{"formula": "amorphous InGaZnO4 (cooled at 270 K/ps)", "case": "In atom (bonded to 6 O at 2.09 to 2.34 Å), defect-free, quenched sample 6", "xc": "r²SCAN with semicore states", "remark": "such values missed their lab check, which had only other elements; a learned potential made the glass", "quadrupole coupling C_Q of ¹¹⁵In [MHz]": 280}